Simulation summary

| formula | space group | theory | magnetic moment per atom [μB/atom] |
|---|---|---|---|
| AuVS2 | P63/mmc | DFT (PBE) | 0.00 |
| NaIn₂CrF₆ | Fm-3m, No. 225 | DFT (PBE) | 0.30 |